Calculated properties

Crystal  Symmetry  Method  Formation enthalpy [eV per atom]
triclinic C<sub>10</sub>H<sub>20</sub>Cl<sub>2</sub>CuN<sub>4</sub>O<sub>10</sub>  P-1  r2SCAN+rVV10  -0.62
cubic K<sub>2</sub>AgRhF<sub>6</sub>  Fm-3m  r²SCAN  -2.24
rhombohedral Li<sub>3</sub>Y<sub>3</sub>HfSe<sub>8</sub>  R-3m  r²SCAN  -1.88
monoclinic EuPaI<sub>6</sub>  C2/c  r2SCAN+rVV10  -1.41